Calculated properties

Formula  Symmetry  Case  Theory  Remark  Volume [Å³ per atom]
tetragonal Cs2SrF4  I4/mmm, #139  +1% biaxial strain in the (001) plane  HISS+SOC  -  24.4
PbCdSn2S4  P2/m  -  LAK  -  25.7
tetragonal MgZn3S4  P-4m2, #115  -  r²SCAN  -  20.3
rhombohedral LaNiCuGa  R3m, #160  +1.5% uniaxial strain along [1-100]  MACE-MPA-0 (machine-learned potential)  -  19.2
BaCaAu2Ag2  P-3m1  -  GGA-PBEsol  -  24.7
tetragonal RbNa2CuO2  I4/mmm, #139  -  GGA-PBEsol  -  16.8
orthorhombic TiTa3Si2  Fmm2, #42  +1% biaxial strain in the (001) plane  r²SCAN  -  16.1
TaRu5  Amm2  -  SevenNet-l3i5 (machine-learned potential)  -  14.6
cubic Ti2Rh  Fd-3m, #227  -  PET-OMat-S (machine-learned potential)  -  15.3
KLaBaF6  P3  -  PBEsol+D3(BJ)  doubtful  15.7
monoclinic InBiS2  C2/m, #12  at 8 GPa  TM  -  21.7
Ba5Se4Te  Immm  -  GGA-PBEsol  -  36.4
rhombohedral Ca2Pd3Cu  R-3m, #166  -  r²SCAN  -  18.2
ScNi2Si  P63/mmc  -  AM05  -  13.4
rhombohedral K3Ag3Bi2  R-3m, #166  -  vdW-DF3-opt2  -  31.1
cubic MoAl  Fd-3m, #227  -  LDA  -  14.4